First-principles data

PBEsol gives α-BiB3O6 (space group C2) (+2.25% biaxial strain in the (100) plane) an electron band mass of 0.97 m₀. PBEsol predicts that orthorhombic SrHfMn2Ga10 intermetallic (space group Pmmm, No. 47) (remark: doubtful: it includes the strain energy of another functional's geometry) has a formation enthalpy of -0.2 eV atom⁻¹.